DFT results

amorphous SiO2 with 4.1 OH per nm², band of the O-C stretch of CH3 bonded to O (the 2nd highest in wavenumber of 3 such; one mode per cell) at the reacting site before the step O-H* + O-Hf(OMe)3* → (O)2Hf(OMe)2* + MeOH (earlier: Hf(OMe)4 monomer binds at O-H and loses OMe as MeOH), 1.5 nm² cell
functional: GGA-PBEsol
remark: such values missed their lab check in r2SCAN+rVV10; one small patch, and a learned potential made the glass
harmonic vibrational wavenumber ν̃: 1159 cm⁻¹